formula & space group & case & functional & remark & result \\
\hline
F on O's site in amorphous Ga2O3 & - & mean over sites & DFT (r2SCAN) & a learned potential made the glass; not checked against measurements; a lower hop is often missed; one hop doesn't show how mobile it is & lowest energy barrier for one F jump between sites at charge state +1 1.37 eV \\
thermal ALD of Ni on Ni(111) from Ni(CH2CHCH2)2, then CH3CH2I, then H2 & - & doses: 10 Pa for 2 s then 100 Pa for 10 s then 100 Pa for 10 s, with 5 s purges & a mean-field microkinetic model on RPBE//rev-vdW-DF2 (worse than guessing on published processes) & this model missed its lab check; the model has no sink for the precursor's carbon, so any that stays limits growth; no growth of Ni; that may be false, as this functional puts deposition too far uphill & net growth per cycle of nickel at a deposition temperature of 100 °C 0.00 atoms/nm²; net growth per cycle of nickel at a deposition temperature of 200 °C 0.0061 atoms/nm²; net growth per cycle of nickel at a deposition temperature of 300 °C 0.019 atoms/nm²; net growth per cycle of nickel at a deposition temperature of 400 °C 0.045 atoms/nm² \\
reconstructed hydroxylated tetragonal SrTiO3(001), SrO-terminated, with OH bridging two Sr and lattice OH, after adsorbing 3.3 HF per nm² & - & cell area 1.21 nm² & r²SCAN+rVV10 & - & number of back bonds broken in the simulation cell 0 \\
hydroxylated monoclinic HfO2 (-111) with terminal and bridging OH densities of 2.3 and 2.3 nm⁻² respectively & - & reaction O-H* + SiBr4 → O-SiBr3* + HBr (first ligand exchange), simulation cell of area 1.31 nm² & r²SCAN+rVV10 & - & TS bond length of the new H-Br bond 2.06 Å; TS bond length of the new Si-O bond 1.74 Å; saddle-point distance R(O···H) of the bond broken in the reaction 1.00 Å; saddle-point distance R(Si···Br) of the bond broken in the reaction 2.60 Å \\
AlP (F-43m) with Ge on 1.56% of the P sites (3.8×10²⁰ cm⁻³) & - & periodic array of neutral dopants, at the undoped r2SCAN lattice, site symmetry 3m, no spin-orbit coupling & DFT (r2SCAN) & not checked against measurements; another form is close in energy, and other methods may prefer it; the valence band edge is ill-defined & computed mean energy of the majority-spin in-gap impurity band above the valence band maximum 0.15 eV; computed E_min − E_VBM for the majority-spin impurity band in the gap 0.09 eV; computed height of the majority-spin in-gap dopant band top above the VB edge 0.22 eV; occupation of the spin-up (majority) impurity band in the bandgap 100 %; Ge-projected weight of the in-gap impurity band (majority spin) 22 %; weight of the majority-spin in-gap impurity band on the neighbors of Ge 11 % \\
clean W(110) & - & surface W atom (bonded to H and 10 W, and to C and Al of the adsorbate; 0.1 Å above the adsorbate-free surface's top heavy atom) beside intact adsorbed AlMe3, areal coverage of 0.88 per square nanometer & r²SCAN+rVV10 & at best metastable, as a reacted form is lower & interatomic distance between bonded W and H atoms 2.18 Å; minimum bond distance r_min(W–W) 2.73 Å; maximum W–W bond length 3.19 Å; bond length between surface W and adsorbate C 2.56 Å; bond length between surface W and adsorbate Al 2.69 Å \\
indium vacancy with incorporated hydrogen near the interface between amorphous HfO2 and the amorphous In2O3 beneath it & - & 0.8 Å deep in a-In2O3, measured from interface 1 & DFT (r2SCAN) & one site in one model; not checked against measurements & ΔE_pass relative to H2 molecules, EF at mid-gap of a-In2O3 (negative = exothermic) -2.46 eV \\
4H-SiC & - & (O_i + Be_Si) complex, 4H polytype, charge 0, on the Si site with 4 C at 1.89 to 1.90 Å, atom: C with 1 O at 1.58 Å and 3 Si at 1.86 to 2.00 Å, 1.6 Å from the defect & HSE06 ΔSCF on r²SCAN geometries & such values missed their lab check & C 1s core-level shift relative to the same site in the perfect crystal 2.03 eV; C 1s core-level binding energy shift relative to the average over C sites in the perfect crystal 2.06 eV \\
TS geometry for migration of atomic oxygen into Rh(111) & - & O adlayer at 14.2 atoms nm⁻², 8 per cell, its weakest-bound atom between the most stable site no deeper than 2.15 Å and the most stable site 2.15–4.3 Å deep, other adatoms left on the surface & rev-vdW-DF2 & - & vertical position of O above the clean surface's outermost atoms -1.94 Å; shortest O–Rh distance 1.85 Å; minimum separation between this O and the remaining O adatoms 3.93 Å; net charge on oxygen (Bader partitioning) -0.80 e \\
Si-I & - & (N_i + Sn_Si) complex, total spin moment of 0 μB in the +1 charge state and 1 μB in the 0 charge state & DFT (r2SCAN) & such values missed their lab check & E(q = +1, Req of q = 0) − E(q = +1, Req of q = +1) 0.09 eV; Huang–Rhys factor S for relaxation in charge state +1 from the geometry of charge state 0 4.7; effective vibrational quantum ħΩ at charge +1 along the generalized coordinate Q between charge states +1 and 0 20 meV; E(q = 0, Req of q = +1) − E(q = 0, Req of q = 0) 0.09 eV; Huang–Rhys factor S for relaxation in charge state 0 from the geometry of charge state +1 4.6; effective vibrational quantum ħΩ at charge 0 along the generalized coordinate Q between charge states +1 and 0 20 meV \\
Pt3Ti & Pm-3m & cleavage on the (100) plane, L1₂, split between a mixed Pt+Ti plane and a pure Pt plane 1.96 Å apart & DFT (r2SCAN) & - & traction at a rigid opening displacement of 0.15 Å 17.9 GPa; traction at a rigid opening displacement of 0.3 Å 28.5 GPa; traction at a rigid opening displacement of 0.45 Å 33.6 GPa; traction at a rigid opening displacement of 0.6 Å 34.8 GPa; traction at a rigid opening displacement of 0.8 Å 32.6 GPa; traction at a rigid opening displacement of 1.05 Å 26.7 GPa \\
SiH2I2* on Ni/Si-terminated NiSi(111) precovered with 5.2 I*/nm² & - & A = 1.16 nm² & RPBE//rev-vdW-DF2 & the same calculation in rev-vdW-DF2 missed its lab check on clean surfaces; it may split as it lands & adsorbate binding energy (negative = attractive) 0.29 eV \\
one B atom on free-standing monolayer h-BN with a four-atom hole (one N and its three neighbours) whose 6 rim atoms each carry one H & - & - & RPBE-D3(0) on r²SCAN+rVV10 geometries & barely checked against measurements; a lower state that displaces an atom of the sheet isn't counted & adsorption energy at the most favorable site (isolated-atom reference, positive if exothermic) 2.41 eV; energy of the deepest site relative to adsorption on the pristine sheet -1.84 eV \\
the gas-phase ligand exchange VOCl3 + SiH2I2 → VOCl2I + SiH2ClI & - & - & ωB97M-V//ωB97X-D3(BJ) & not checked against measurements & reaction enthalpy ΔHr (298 K) -10.8 kJ mol⁻¹; ΔG_rxn (100 °C, 1 bar) -16.5 kJ mol⁻¹; ΔG_rxn (200 °C, 1 bar) -18.0 kJ mol⁻¹; ΔG_rxn (300 °C, 1 bar) -19.4 kJ mol⁻¹; ΔG_rxn (400 °C, 1 bar) -20.8 kJ mol⁻¹ \\
a-In-Ga-O (cation ratio In:Ga = 1:5) & - & O atom (bonded to 3 Ga at 1.86 to 1.95 Å) (the higher in coupling of 2 such), melt-quench model no. 7, without defects & r²SCAN with semicore states & such values missed their lab check; a learned potential made the glass & C_Q(¹⁷O) 5.38 MHz \\
ZrC & Fm-3m & Mg on Zr's site & optB86b-vdW on r²SCAN geometries & not checked against measurements & heat of solution of magnesium (references: bulk Mg and bulk Zr) 4.53 eV \\
a-Ga-Zn-O (cation ratio Ga:Zn = 1:5) & - & O atom (bonded to 3 Zn; 2.36 Å from the defect) at interstitial H (charge -1; as a hydroxyl; nearest metals Ga at 2.4 Å, Zn at 2.6 Å, Zn at 2.7 Å, Zn at 2.8 Å and Zn at 2.8 Å) & HSE06 on r²SCAN geometries & such values missed their lab check; a learned potential made the glass; metals trap two of the electrons, and in HSE06 such forms are almost never as stable as charge +1; includes a lasting rearrangement of the glass & C_Q(¹⁷O) 4.63 MHz \\
rutile SnO2 & P42/mnm & S on O's site, net spin 0 μB at charge +2 and 1 μB at charge +1, in a metastable form at charge +2 & DD-r²SCAN & one charge is never the lowest (negative U); a lower electronic state was found; from an extrapolated curve; such values missed their lab check & E(q = +1, Req of q = +2) − E(q = +1, Req of q = +1) 3.15 eV \\
Ru & P63/mmc & C-P pair (interstitial C and P on Ru's site), 96-site supercell & DFT (r2SCAN) & not checked against measurements; the interaction reaches far, so further shells and periodic images may matter & binding energy of the lowest-energy configuration found (positive = attractive) 0.390 eV \\
zinc-blende InP & - & In_P, charge +3, spin 1/2, about Cs symmetry, nucleus: In with 3 In at 2.87 to 3.06 Å and 2 P at 3.00 to 3.30 Å, part of the defect and with the most spin & hybrid DFT (HSE06) & this charge is never the stable one; the isotropic part lacks core polarization & A_iso(¹¹⁵In) -452 MHz; anisotropic ¹¹⁵In hyperfine interaction constant b (A∥ = a + 2b) 145 MHz \\
α-cristobalite SiO2(101) slab with 4.9 single Si–OH groups per square nanometer of surface & - & reaction O-InMe2* + tBuOH → O-InMe(OtBu)* + CH4 (co-reactant's ligand exchange; following O-H* + InMe3 → O-InMe2* + CH4; the grafted In is bonded to one O and one OH of the surface), simulation cell of area 1.63 nm² & r²SCAN+rVV10 & charges from the smooth valence density & Bader charge QB (reacting In, TS) 1.64 e; Bader charge QB (reacting C, TS) -0.43 e \\
monoclinic ZrO2 & - & (Ti_Zr + La_Zr) complex, charge -2, spin 1/2, about C1 symmetry, nucleus: Zr with 7 O at 2.06 to 2.23 Å, 3.27 Å from the atom with the most spin & hybrid DFT (HSE06) & hardly checked against measurements for such a metal; the isotropic part lacks core polarization & axial hyperfine parameter b of ⁹¹Zr (defined by A∥ = a + 2b) -0.33 MHz \\
dissociation of adsorbed cyclo[C(CO)CHCHCHCH] into cyclo[C(CO)CCHCHCH]* and H* on Pt(111) & - & - & RPBE//rev-vdW-DF2 & - & forward barrier Ea,fwd, referenced to the adsorbed reactant 1.25 eV; transition-state energy relative to the gas-phase reactant -0.15 eV \\
Ge(111):H (1 H per top Ge) & - & etch step (*Ge)SiHCl2 + H2O(g) → *GeH + SiHCl2(OH)(g) (H2O breaking the last Si-Ge back bond), in-plane cell area of 1.25 nm² & HSE06-D3(BJ)//r²SCAN+rVV10 with a ωB97M-V cluster correction & not checked against measurements & E_ads = E(surface + reactant) − E(surface) − E(reactant) -0.17 eV; E(separated products) − E(separated reactants) -0.51 eV; energy of the adsorbed products relative to the separated reactants -0.81 eV; E_des of the gaseous product 0.30 eV \\
reaction Ir(cod)(Cp)* → Ir(cyclo[CCH2CH2CHCHCH2CH2CH])(Cp)* + H* on Ir(211) precovered with 7.7 O per nm² & - & 1.82 nm² cell, cod: 1,5-cyclooctadiene & harmonic transition-state theory on r²SCAN+rVV10//rev-vdW-DF2 & the same calculation in rev-vdW-DF2 missed its lab check on clean surfaces' barriers; the barrier may be too high, as the path starts above the reactants' lowest state; the barrier may be too low, as DFT didn't follow the whole path; DFT didn't follow the whole path; may be too fast, as any rise to the separated fragments isn't counted & log10 of the forward rate constant in s⁻¹ at 200 °C -0.7; log10 of the forward rate constant in s⁻¹ at 300 °C 1.6; log10 of the forward rate constant in s⁻¹ at 400 °C 3.3 \\
a shorted capacitor of polar (Pca21) ZrO2 (001) between Ta(110) electrodes & - & 8 cation planes thick, bcc Ta strained to fit the film, abrupt single-domain model, polarization counted from cubic fluorite & LDA on r²SCAN+rVV10 geometries & the same calculation in HSE06 missed its lab check & Φn (P pointing away from the interface) 0.75 eV; electron barrier height for polarization directed toward the interface 1.16 eV \\
argutite (GeO2) & - & vanadium on the germanium site, total spin moment of 0 μB in the +1 charge state and 1 μB in the 0 charge state & DFT (r2SCAN) & such values missed their lab check & E(q = +1, Req of q = 0) − E(q = +1, Req of q = +1) 0.74 eV; Huang–Rhys factor S for relaxation in charge state +1 from the geometry of charge state 0 11; effective vibrational quantum ħΩ at charge +1 along the generalized coordinate Q between charge states +1 and 0 59 meV; E(q = 0, Req of q = +1) − E(q = 0, Req of q = 0) 0.77 eV; Huang–Rhys factor S for relaxation in charge state 0 from the geometry of charge state +1 11; effective vibrational quantum ħΩ at charge 0 along the generalized coordinate Q between charge states +1 and 0 60 meV \\
Ga7AlAs8 & F-43m & Li_i, chemically ordered alloy, elemental reservoirs (Δμi = 0 for all species) & r²SCAN with HSE06 band edges & a lower state may be missing; not checked against measurements & formation energy with the Fermi level at midgap -0.42 eV; most stable charge state with the Fermi level at midgap 1 e \\
a-In-Zn-O (cation ratio In:Zn = 2:1) & - & O atom (bonded to 3 In and 1 Zn; 3.53 Å from the defect) at interstitial H (charge -1; as a hydroxyl; nearest metals Zn at 2.3 Å, Zn at 2.4 Å, Zn at 2.7 Å, In at 2.7 Å and In at 3.0 Å) & HSE06 on r²SCAN geometries & such values missed their lab check; a learned potential made the glass; it may ionize in a larger cell; metals trap two of the electrons, and in HSE06 such forms are almost never as stable as charge +1 & C_Q(¹⁷O) 3.00 MHz \\
OH-terminated α-Al2O3(0001) (hydroxylated, 15.3 bridging groups per nm²) & - & etch step *Al + *OH + HF(g) + NH3(g) → *Al-F + H2O(g) + NH3(g) (HF turning OH into H2O, with NH3 as the proton's relay), cell area 1.37 nm² & RPBE//r²SCAN+rVV10 & not checked against measurements; a lower path may exist; a surface atom is also pulled from its site & reverse activation barrier relative to the adsorbed products 0.76 eV \\
Sb_Ni in a-Ni50Ta50 & - & arithmetic mean over sites & RPBE on r²SCAN geometries & not checked against measurements; a learned potential made the glass; some hops end in hardly any well; only 2 sites gave a value; sites were chosen for an easy hop of the host's atom & jump barrier into an adjacent nickel vacancy 1.25 eV \\
thermal ALD of ZrAl3 on Al-terminated D023-ZrAl3(110) from Zr(CH3O)(MeCp)2(CH3), then Al(CH3CH(CH2)CH3)3 & - & doses: 10 Pa for 2 s then 100 Pa for 10 s, with 5 s purges & a mean-field microkinetic model on RPBE//rev-vdW-DF2 (worse than guessing on published processes) & this model missed its lab check; the model has no sink for the precursor's carbon, so any that stays limits growth; the cycles deposit an excess of the co-reactant's metal; the co-reactant alone keeps depositing its own metal & net growth per cycle of aluminum at a deposition temperature of 200 °C 2.8 atoms/nm²; net growth per cycle of zirconium at a deposition temperature of 200 °C 0.00 atoms/nm²; net growth per cycle of aluminum at a deposition temperature of 300 °C 140 atoms/nm²; net growth per cycle of zirconium at a deposition temperature of 300 °C 0.00 atoms/nm²; net growth per cycle of aluminum at a deposition temperature of 400 °C 2200 atoms/nm²; net growth per cycle of zirconium at a deposition temperature of 400 °C 0.00 atoms/nm² \\